Relaxed structures from a DFT study of O on P's site at the In core of the 90° Shockley partial in InP (F-43m)

They can include metastable forms and reference structures, such as a clean host or a free molecule. Learned potentials proposed many of the starting structures, and made any amorphous part.

The defect in the dipole's cell (In288OP287, net moment 1 μB), relaxed in r2SCAN:
576
Lattice="20.4103 -20.5032 0.021 22.9027 20.5032 -0.0398 0 0 16.707" pbc="T T T"
In 23.614 -16.655 0.012
P 16.278 -14.084 0.016
In 18.699 -13.237 0.012
P 18.675 -10.674 0.011
P 11.415 -10.649 0.032
In 13.832 -9.762 0.024
In 21.091 -9.824 0.005
P 21.139 -7.263 0.007
P 28.305 -7.274 0.002
P 13.874 -7.174 0.022
In 8.949 -6.365 0.019
In 16.333 -6.397 0.012
In 23.55 -6.401 0.002
In 30.704 -6.433 0.02
P 30.779 -3.871 0.005
P 37.691 -3.924 -0.002
P 8.853 -3.809 0.016
P 16.491 -3.841 0.001
P 23.693 -3.84 -0.001
In 3.971 -2.977 0.014
In 18.936 -2.983 0.007
P 19.3 -0.44 0.038
In 1.114 0.429 0.008
In 21.726 0.442 0.002
P 36.876 2.941 -0.002
P 22.057 2.988 -0.002
In 17.399 3.92 -0.009
In 24.482 3.863 -0.008
In 39.287 3.856 -0.022
P 24.596 6.42 -0.003
P 31.882 6.369 0.039
P 17.446 6.456 0.002
In 19.84 7.291 -0.005
In 27.019 7.267 0.002
In 34.305 7.263 0
P 12.651 9.79 -0.015
P 19.844 9.839 0.003
P 27.053 9.83 -0.003
In 15.046 10.631 0.029
In 22.241 10.698 -0.007
In 29.473 10.689 0.01
P 22.187 13.254 -0.012
P 29.44 13.253 -0.01
In 17.391 14.033 -0.004
In 24.591 14.107 -0.016
P 24.463 16.664 -0.032
In 19.636 17.498 -0.027
P 3.541 -0.438 0.061
In 14.712 0.616 0.125
In 31.871 3.783 0.105
P 15.007 13.176 0.082
In 33.18 -3.072 0.267
In 12.071 0.831 0.839
P 33.927 -0.614 0.88
P 36.001 -0.617 1.763
P 12.738 -3.575 1.993
P 30.036 -0.494 1.998
In 25.374 0.445 1.995
P 11.416 3.003 2.002
In 6.769 3.88 2.047
In 9.067 7.271 2.036
P 22.848 20.059 2.05
P 17.622 -17.504 2.097
In 20.031 -16.648 2.099
P 19.912 -14.093 2.097
P 27.089 -14.077 2.075
In 15.025 -13.258 2.104
In 22.317 -13.24 2.093
P 15.034 -10.672 2.103
P 22.287 -10.683 2.091
P 29.454 -10.692 2.079
In 31.862 -9.898 2.087
In 17.464 -9.823 2.102
In 24.687 -9.823 2.09
In 10.218 -9.74 2.125
P 31.847 -7.364 2.09
P 17.52 -7.254 2.109
P 24.723 -7.269 2.088
P 10.234 -7.141 2.115
In 19.948 -6.407 2.097
In 27.124 -6.425 2.085
In 12.652 -6.212 2.084
P 27.228 -3.868 2.076
P 5.238 -3.811 2.113
P 20.1 -3.845 2.105
In 36.516 -3.126 2.103
In 22.526 -2.971 2.085
In 29.624 -3.034 2.088
In 15.292 -2.941 2.059
P 22.927 -0.429 2.067
In 4.772 0.435 2.13
In 40.848 0.448 2.05
P 4.4 2.981 2.075
P 18.48 2.977 2.091
P 25.704 2.993 2.065
In 35.542 3.721 2.086
In 28.164 3.827 2.072
In 13.778 3.932 2.056
In 20.885 3.85 2.091
P 35.506 6.326 2.074
P 20.997 6.407 2.088
P 28.244 6.398 2.083
P 13.839 6.462 2.079
In 16.245 7.259 2.094
In 23.401 7.279 2.087
In 30.679 7.252 2.131
P 16.244 9.803 2.113
P 23.436 9.839 2.085
P 30.71 9.839 2.099
In 18.635 10.663 2.094
In 25.848 10.7 2.085
P 18.584 13.215 2.094
P 25.817 13.263 2.076
In 20.97 14.088 2.078
In 28.233 14.132 2.085
P 20.839 16.643 2.061
In 23.226 17.512 2.054
In 34.228 -6.532 2.216
In 7.665 -2.917 2.152
P 7.232 -0.382 2.207
P 15.749 -0.431 2.196
In 18.176 0.431 2.154
P 33.032 2.884 2.241
P 34.166 -3.998 2.388
In 32.355 0.403 2.636
In 28.827 0.426 4.036
In 37.096 0.424 3.998
P 26.436 -0.44 4.131
P 39.579 -0.437 4.073
P 14.853 2.908 4.128
P 7.914 3.048 4.144
In 39.283 3.842 4.138
In 10.282 3.914 4.147
P 10.273 6.451 4.117
P 24.443 16.649 4.146
In 19.64 17.529 4.14
P 21.23 -17.518 4.184
In 23.626 -16.657 4.184
P 16.274 -14.097 4.185
P 23.507 -14.105 4.18
In 25.902 -13.253 4.174
In 18.694 -13.246 4.183
P 11.42 -10.665 4.2
P 18.678 -10.685 4.183
P 25.857 -10.703 4.175
In 28.255 -9.877 4.17
In 13.829 -9.752 4.178
In 21.091 -9.832 4.18
P 21.142 -7.273 4.18
P 28.252 -7.337 4.174
P 13.861 -7.156 4.164
In 30.664 -6.59 4.184
In 16.318 -6.36 4.193
In 23.548 -6.405 4.174
In 9.054 -6.178 4.205
P 30.641 -4.069 4.16
P 37.703 -3.9 4.204
P 16.429 -3.795 4.204
P 23.689 -3.849 4.17
P 9.137 -3.549 4.208
In 3.945 -2.992 4.189
In 18.9 -2.974 4.187
In 26.095 -2.987 4.162
In 11.758 -2.661 4.189
P 3.546 -0.449 4.174
P 19.322 -0.437 4.239
In 1.137 0.434 4.156
In 21.763 0.438 4.176
P 29.355 2.949 4.181
P 22.077 2.987 4.168
P 36.849 2.973 4.157
In 17.262 3.795 4.167
In 24.501 3.858 4.156
P 17.387 6.36 4.181
P 24.616 6.423 4.166
P 31.877 6.36 4.24
In 19.787 7.237 4.174
In 34.308 7.244 4.167
In 12.662 7.288 4.167
In 27.039 7.289 4.167
P 12.643 9.823 4.172
P 19.821 9.795 4.177
P 27.089 9.862 4.167
In 15.053 10.617 4.209
In 22.218 10.673 4.172
In 29.512 10.756 4.178
P 22.174 13.232 4.166
P 29.532 13.346 4.165
In 17.392 14.05 4.187
In 24.576 14.093 4.161
In 14.438 0.329 4.262
In 8.451 0.53 4.286
In 31.854 3.775 4.324
P 15.026 13.152 4.258
O 12.479 -0.596 4.406
In 32.93 -3.115 4.467
P 32.244 -0.633 5.108
In 10.98 0.433 5.558
P 30.166 -0.636 5.948
P 36.122 -0.492 6.145
In 29.584 -3.129 6.235
In 40.824 0.435 6.16
In 25.345 0.459 6.245
P 11.472 2.928 6.155
In 20.877 3.84 6.248
In 6.771 3.867 6.248
In 13.822 3.868 6.233
In 28.13 3.857 6.243
P 13.835 6.414 6.241
In 9.076 7.262 6.218
P 25.81 13.249 6.245
In 28.225 14.116 6.244
P 20.837 16.654 6.231
In 23.225 17.524 6.231
P 22.858 20.073 6.199
P 17.601 -17.513 6.269
In 20.017 -16.661 6.271
P 19.902 -14.102 6.274
P 27.094 -14.085 6.264
In 22.308 -13.25 6.27
In 15.066 -13.216 6.273
P 22.278 -10.692 6.271
P 29.456 -10.696 6.258
P 15.049 -10.644 6.261
In 31.856 -9.878 6.287
In 10.216 -9.755 6.286
In 17.478 -9.814 6.269
In 24.677 -9.832 6.26
P 17.532 -7.253 6.264
P 24.709 -7.279 6.265
P 31.846 -7.341 6.296
P 10.233 -7.161 6.284
In 27.112 -6.455 6.265
In 19.957 -6.406 6.267
In 12.666 -6.28 6.269
P 20.108 -3.85 6.262
P 27.19 -3.902 6.262
P 5.221 -3.832 6.266
P 12.761 -3.685 6.315
In 22.531 -2.977 6.259
In 36.502 -3.036 6.274
In 7.635 -2.91 6.255
In 15.264 -2.921 6.337
P 7.068 -0.409 6.252
P 22.932 -0.437 6.257
In 4.675 0.431 6.268
In 18.07 0.436 6.3
P 4.393 2.984 6.251
P 18.463 2.974 6.255
P 25.685 3.004 6.253
In 35.631 3.844 6.282
P 20.994 6.4 6.258
P 28.233 6.419 6.262
P 35.553 6.41 6.258
In 16.232 7.245 6.271
In 23.401 7.268 6.251
In 30.665 7.272 6.305
P 16.242 9.791 6.294
P 23.435 9.829 6.256
P 30.702 9.851 6.272
In 18.634 10.651 6.265
In 25.847 10.688 6.253
P 18.592 13.201 6.265
In 20.971 14.096 6.251
In 34.237 -6.523 6.361
P 15.596 -0.38 6.412
P 33.213 2.942 6.419
P 34.186 -3.984 6.469
In 33.818 0.452 6.817
P 10.608 -0.45 8.005
In 29.12 0.433 8.182
In 37.347 0.399 8.191
In 25.899 -13.209 8.335
P 25.876 -10.66 8.346
In 28.281 -9.83 8.343
P 13.891 -7.216 8.333
In 26.103 -2.961 8.343
In 11.27 -2.91 8.307
P 19.335 -0.447 8.331
P 26.627 -0.433 8.259
P 39.743 -0.449 8.289
In 1.132 0.429 8.345
In 21.748 0.442 8.324
P 7.943 2.977 8.319
P 22.062 2.989 8.339
P 29.389 2.977 8.308
P 15.005 3.106 8.339
In 10.315 3.845 8.252
In 24.485 3.864 8.339
In 39.285 3.854 8.33
P 10.269 6.399 8.286
P 24.596 6.42 8.346
In 12.656 7.249 8.329
In 19.836 7.288 8.35
P 12.65 9.787 8.338
P 27.053 9.829 8.349
In 22.24 10.698 8.344
P 22.187 13.254 8.339
P 29.44 13.251 8.343
In 17.39 14.034 8.348
In 24.592 14.109 8.334
P 24.464 16.666 8.318
In 19.635 17.499 8.325
P 21.224 -17.52 8.358
In 23.619 -16.657 8.357
P 16.276 -14.086 8.366
P 23.514 -14.099 8.355
In 18.696 -13.238 8.364
P 11.415 -10.659 8.379
P 18.674 -10.676 8.362
In 13.839 -9.792 8.357
In 21.089 -9.824 8.359
P 21.139 -7.264 8.36
P 28.304 -7.277 8.354
In 8.95 -6.366 8.378
In 16.337 -6.402 8.359
In 23.549 -6.4 8.355
In 30.702 -6.434 8.373
P 30.775 -3.874 8.358
P 37.689 -3.924 8.352
P 8.853 -3.812 8.371
P 16.5 -3.848 8.368
P 23.694 -3.839 8.351
In 3.973 -2.976 8.36
In 18.94 -2.985 8.358
P 3.567 -0.434 8.386
In 8.223 0.41 8.354
P 36.874 2.939 8.351
In 17.378 3.907 8.354
P 17.444 6.447 8.359
P 31.881 6.365 8.39
In 27.02 7.266 8.353
In 34.304 7.256 8.35
P 19.844 9.837 8.356
In 15.044 10.628 8.382
In 29.472 10.688 8.363
P 15.006 13.173 8.434
In 31.871 3.78 8.457
In 33.175 -3.069 8.619
In 14.553 0.595 8.567
P 33.922 -0.615 9.233
In 12.068 0.587 9.806
P 35.999 -0.612 10.128
P 12.758 -3.729 10.308
In 25.381 0.445 10.343
P 17.621 -17.502 10.449
In 20.031 -16.647 10.447
P 19.912 -14.092 10.449
P 27.087 -14.057 10.412
In 22.318 -13.24 10.442
P 22.286 -10.683 10.444
P 29.457 -10.698 10.423
In 31.862 -9.897 10.439
In 24.686 -9.823 10.438
P 31.848 -7.362 10.443
P 24.721 -7.268 10.441
In 27.123 -6.424 10.437
In 12.671 -6.307 10.398
P 27.226 -3.866 10.43
In 22.529 -2.968 10.437
In 29.622 -3.034 10.442
In 15.281 -2.932 10.424
P 30.031 -0.493 10.356
P 22.936 -0.427 10.405
In 40.853 0.45 10.397
P 4.396 2.98 10.42
P 11.429 3.023 10.368
P 18.509 2.984 10.438
P 25.705 2.992 10.414
In 35.541 3.718 10.441
In 28.164 3.822 10.424
In 6.754 3.904 10.373
In 13.785 3.943 10.399
In 20.903 3.858 10.437
P 35.505 6.322 10.426
P 21.006 6.414 10.439
P 28.241 6.392 10.434
P 13.844 6.474 10.435
In 9.076 7.261 10.366
In 16.248 7.269 10.446
In 23.408 7.283 10.438
P 23.437 9.842 10.437
In 18.638 10.669 10.445
In 25.848 10.7 10.436
P 18.586 13.219 10.446
P 25.812 13.262 10.428
In 20.972 14.091 10.43
In 28.227 14.128 10.434
P 20.841 16.645 10.413
In 23.227 17.515 10.404
P 22.854 20.062 10.386
In 15.025 -13.263 10.458
P 15.033 -10.679 10.453
In 10.212 -9.763 10.475
In 17.463 -9.828 10.455
P 17.52 -7.261 10.46
P 10.23 -7.175 10.464
In 19.946 -6.407 10.45
P 5.224 -3.815 10.464
P 20.105 -3.845 10.456
In 36.517 -3.12 10.457
In 7.646 -2.92 10.493
P 15.914 -0.447 10.475
In 4.783 0.434 10.464
In 18.283 0.429 10.462
In 30.676 7.241 10.484
P 16.247 9.811 10.466
P 30.703 9.825 10.451
In 34.229 -6.53 10.568
P 7.237 -0.38 10.553
P 33.031 2.881 10.595
P 34.168 -3.997 10.739
In 32.353 0.4 10.99
P 12.334 -0.438 12.186
In 37.111 0.426 12.347
P 39.594 -0.434 12.428
In 28.821 0.424 12.396
P 21.225 -17.517 12.535
In 23.621 -16.657 12.53
P 16.273 -14.092 12.544
P 23.507 -14.104 12.53
In 18.696 -13.246 12.537
In 25.9 -13.246 12.518
P 18.676 -10.684 12.54
P 25.857 -10.697 12.526
In 28.257 -9.878 12.515
In 13.832 -9.769 12.537
In 21.091 -9.83 12.534
P 21.139 -7.27 12.536
P 28.254 -7.337 12.525
P 13.861 -7.183 12.52
In 30.665 -6.588 12.536
In 16.313 -6.374 12.543
In 23.547 -6.404 12.529
P 30.643 -4.067 12.514
P 16.438 -3.81 12.547
P 23.687 -3.847 12.526
In 3.937 -2.989 12.54
In 18.906 -2.971 12.537
In 26.094 -2.986 12.518
In 11.637 -2.894 12.458
P 3.534 -0.446 12.504
P 26.427 -0.437 12.491
In 1.129 0.435 12.499
In 14.717 0.412 12.535
In 21.802 0.439 12.529
P 29.352 2.947 12.537
P 14.927 2.976 12.472
P 22.09 2.99 12.519
P 36.852 2.975 12.512
P 7.87 3.125 12.49
In 17.318 3.838 12.515
In 39.285 3.846 12.494
In 10.268 3.94 12.463
In 24.509 3.859 12.509
P 17.411 6.393 12.532
P 24.617 6.421 12.519
P 10.264 6.478 12.47
In 34.306 7.236 12.521
In 12.658 7.295 12.519
In 19.807 7.256 12.526
In 27.038 7.282 12.52
P 12.645 9.83 12.526
P 19.829 9.81 12.53
P 27.08 9.852 12.52
In 22.225 10.681 12.525
In 29.502 10.734 12.531
P 22.175 13.238 12.519
P 29.508 13.318 12.516
In 17.395 14.054 12.54
In 24.576 14.095 12.514
P 24.438 16.65 12.499
In 19.645 17.531 12.493
P 11.418 -10.677 12.554
In 9.027 -6.238 12.552
P 37.708 -3.897 12.557
P 9.065 -3.628 12.556
P 19.377 -0.44 12.58
P 31.875 6.354 12.595
In 15.054 10.622 12.561
P 15.028 13.158 12.611
In 8.302 0.606 12.68
In 31.852 3.769 12.678
In 32.933 -3.114 12.818
P 32.247 -0.633 13.462
In 10.795 0.589 13.892
P 30.168 -0.633 14.306
P 36.132 -0.49 14.494
In 40.833 0.436 14.515
P 11.431 3.014 14.537
P 17.602 -17.512 14.624
In 20.018 -16.659 14.626
P 19.904 -14.101 14.628
P 27.08 -14.057 14.624
In 22.312 -13.25 14.623
In 15.065 -13.208 14.635
P 22.28 -10.692 14.624
P 29.454 -10.681 14.612
P 15.044 -10.634 14.634
In 31.858 -9.874 14.639
In 10.215 -9.765 14.64
In 17.477 -9.813 14.626
In 24.68 -9.834 14.616
P 17.527 -7.251 14.623
P 24.71 -7.28 14.619
P 31.848 -7.337 14.649
P 10.23 -7.175 14.637
In 27.114 -6.455 14.617
In 19.953 -6.403 14.624
In 12.669 -6.303 14.631
P 27.192 -3.902 14.616
P 5.203 -3.842 14.62
P 20.105 -3.845 14.618
P 12.748 -3.715 14.639
In 29.586 -3.126 14.589
In 22.53 -2.974 14.616
In 36.506 -3.035 14.627
In 7.611 -2.919 14.616
P 6.965 -0.431 14.618
P 22.922 -0.432 14.637
In 4.598 0.429 14.631
In 18.161 0.436 14.648
In 25.338 0.459 14.611
P 4.371 2.986 14.608
P 18.49 2.982 14.607
P 25.683 3.003 14.612
In 20.898 3.846 14.603
In 35.634 3.847 14.636
In 6.735 3.902 14.6
In 13.818 3.864 14.564
In 28.128 3.855 14.6
P 13.838 6.415 14.59
P 21.003 6.405 14.612
P 28.231 6.417 14.617
P 35.553 6.413 14.615
In 9.065 7.28 14.565
In 16.234 7.252 14.619
In 23.408 7.27 14.606
P 16.243 9.797 14.648
P 23.435 9.83 14.61
P 30.699 9.844 14.626
In 18.636 10.654 14.618
In 25.847 10.685 14.608
P 18.594 13.204 14.619
P 25.804 13.245 14.6
In 20.973 14.097 14.606
In 28.216 14.107 14.598
P 20.839 16.655 14.586
In 23.226 17.525 14.588
P 22.865 20.076 14.553
In 34.239 -6.52 14.714
In 15.257 -2.937 14.656
P 15.712 -0.404 14.724
In 30.664 7.267 14.66
P 34.19 -3.981 14.821
P 33.216 2.942 14.775
In 33.83 0.455 15.165
P 10.453 -0.499 16.237
In 29.116 0.434 16.536
In 37.354 0.402 16.539
In 11.27 -2.915 16.616
P 26.623 -0.434 16.62
P 39.749 -0.448 16.643
In 10.273 3.92 16.617
P 21.22 -17.519 16.718
P 23.512 -14.097 16.713
In 25.897 -13.208 16.707
P 25.877 -10.66 16.707
In 28.281 -9.827 16.701
In 26.102 -2.962 16.697
In 8.115 0.436 16.693
P 7.921 3 16.663
P 29.389 2.978 16.665
P 15.016 3.138 16.686
P 10.258 6.452 16.652
In 12.663 7.253 16.677
